Simulation summary

1. baddeleyite-type HfO$_{2}$, ($\mathrm{Ba_{Hf}}$–$\mathrm{F_{O}}$) defect complex, on the O site with 3 Hf neighbours at a mean 2.08 Å, net spin 1 μB at charge +2 and 0 μB at charge +1: r²SCAN (remark: one charge would lose its carrier to a band; such energies were too low in their lab check) vertical emission energy for radiative electron capture at charge state +2 3.48 eV